DFT results

CuNi4La in P-6m2, No. 187 was studied in DFT (r2SCAN), where its degree of elongation of the equilibrium particle shape equals 1.18, its Wulff shape flatness equals 1, its percentage area of the main crystallographic form in the equilibrium habit equals 33 %, its weighted surface energy of the Wulff shape equals 1.768 J m-2, its E_f of a 5 nm nanoparticle equals -0.029 eV per atom and its equilibrium morphology sphericity equals 0.97.
Within r2SCAN+rVV10, SnRhCa4 in C2/c, No. 15 (remark: the magnetic order is undecided) is found to have a magnetic moment per atom of 0.05 μB/atom.
CaSiTeO6 in P312, No. 149 was studied in G0W0 from r2SCAN, where its calculated difference between the direct and fundamental G0W0 band gaps without excitonic effects equals 0.30 eV.
Ag8LuLa7O16 in P-1, No. 2 was studied in r2SCANh, where its formation enthalpy equals -2.39 eV per atom.